According to HSE06, Sr2AuAl (R3m) (remark: doubtful) has a mean Fermi velocity of 4.339 10⁵ m/s.
According to MACE-MPA-0 (machine-learned potential), IrAl2 (#63) has a shear modulus (Hill average) of 67.79 GPa, a Young's modulus (Hill average) of 179.6 GPa, a Poisson's ratio (Hill average) of 0.325, a longitudinal speed of sound in a polycrystal of 5.412 km/s, a transverse speed of sound in a polycrystal of 2.756 km/s and an elastic Debye temperature of 370.6 K.
At the r2SCAN+D3(BJ)-ATM level, a (110)-oriented surface of Ti6N5 (#12) (8.5 Å thick film) shows a density of states within about 0.2 eV of the Fermi level of 0.513 states/eV per atom.
According to PBEsol, MnCoPt2Ni2 (P2/m) has a volume of 12.4 Å³ per atom.
At the r²SCAN level, Pt substituting for Cu (next to 5 In and 9 Ni) in Ni5Cu3In4 (P3m1) (1 in 9) shows a lattice constant a of 4.270 Å, a lattice constant c of 10.63 Å, a mean distance from the doped site to its 14 nearest neighbours of 2.827 Å and a change in volume per atom of 0.894 %.
According to HISS+SOC, the (100) surface of BaIr2As2 (I4/mmm) (4.0 Å film) has a work function of 4.63 eV.
At the SevenNet-l3i5 (machine-learned potential) level, a (010)-oriented surface of In2GaP2Sb (#8) (4.2 Å thick film) shows a surface energy of 0.40 J/m².
According to r²SCAN, Zn_Pt (site 3 of 3) in Y2Pt3Pd3 (#47) (substitution level 1/12) has a lattice constant a of 4.037 Å, a lattice constant b of 4.110 Å, a lattice constant c of 8.285 Å, a mean distance from the doped site to its 12 nearest neighbours of 2.888 Å and a change in volume per atom of 0.030 %.